Computed values

At the DFT-HSE06 level, Sn on Hf's site next to Zr on Hf's site in monoclinic HfO2 (P21/c) (charge -1, spin 1/2, about C1 symmetry, nucleus: Hf with 7 O at 2.06 to 2.23 Å, 4.0 Å from the atom with the most spin) (remark: this charge is never the stable one; the isotropic part lacks core polarization) shows a ¹⁷⁷Hf A-tensor eigenvalue of smallest magnitude of 6.06 MHz, a ¹⁷⁷Hf principal hyperfine coupling constant (middle by magnitude) of 6.43 MHz and a ¹⁷⁷Hf A-tensor eigenvalue of largest magnitude of 8.61 MHz.
According to DFT-HSE06, a Si-for-Hf substitution next to a C-for-O substitution in HfZrO4 (Pc) (polar orthorhombic phase, Hf and Zr in alternate (001) planes, charge +1, spin 1/2, on the O site with 2 Hf and 1 Zr at a mean 2.11 Å, about C1 symmetry, nucleus: Hf with 7 O at 2.09 to 2.24 Å, 3.11 Å from the atom with the most spin) (remark: the isotropic part lacks core polarization) has a ¹⁷⁷Hf A-tensor eigenvalue of smallest magnitude of 22.5 MHz, a ¹⁷⁷Hf principal hyperfine coupling constant (middle by magnitude) of 22.6 MHz and a ¹⁷⁷Hf A-tensor eigenvalue of largest magnitude of 26.5 MHz.